Computed values

KRhSe₂ in P3̄m1 by MACE-MPA-0 (machine-learned potential) => bulk modulus 47 GPa
MgYPdGa in F-43m by r²SCAN+D3(BJ) => volume 19.1 Å³/atom